amorphous InGaZnO₄ generated with a cooling rate of 3 K/ps, In atom (neighbours O at 2.06, 2.13, 2.14, 2.14 and 2.31 Å; nearest metal Zn at 2.96 Å; 2.16 Å from the defect) at an O vacancy (charge +1; the missing O was bonded to 3 In; nearest metals In at 2.1 Å, In at 2.2 Å, In at 2.3 Å, Zn at 2.9 Å and Ga at 3.4 Å) by DFT (r2SCAN) (remark: a learned potential made the glass; this form is never the stable one in HSE06) → l = 0 component of the spin population in the atom's PAW augmentation sphere 0.022 electrons, p-electron spin moment of the atom within its PAW sphere 0.022 electrons, atomic d spin population ρd within the PAW radius 0.010 electrons